1. KTP-type RbTiPO5, pressure: 5 GPa: PBEsol lowest optical phonon at the zone centre (negative if imaginary) 47.60 cm⁻¹, mean electronic relative permittivity 3.822, long-wavelength refractive index (mean over directions) 1.955; vs observed: RbTiPO5 (Pna21) at ambient pressure: refractive index = 1.7652 (single crystal, at 1064.4 nm, least principal value, 298 K)
2. Cs2N3Br (P4/mbm): SevenNet-0 (machine-learned potential) lowest optical phonon at the zone centre (negative if imaginary) 32.05 cm⁻¹
3. Ga3Al2N3Sb2 (Cm): SevenNet-l3i5 (machine-learned potential) lowest optical phonon at the zone centre (negative if imaginary) 36.03 cm⁻¹
4. CeFe3B2 (P6/mmm): PET-OMat-S (machine-learned potential) lowest optical phonon at the zone centre (negative if imaginary) 99.93 cm⁻¹
5. VPd3 (P6_3/mmc): SevenNet-0 (machine-learned potential) lowest optical phonon at the zone centre (negative if imaginary) 39.54 cm⁻¹
6. LuSc2InN4 (P2/m): PBEsol lowest optical phonon at the zone centre (negative if imaginary) 108.6 cm⁻¹
7. Hg5SSeTe3 (R3m): Stillinger-Weber (force field) lowest optical phonon at the zone centre (negative if imaginary) 22.75 cm⁻¹
8. C6H4S4 (P-1), at 1.5 GPa: r2SCAN+D3(BJ) lowest optical phonon at the zone centre (negative if imaginary) 31.43 cm⁻¹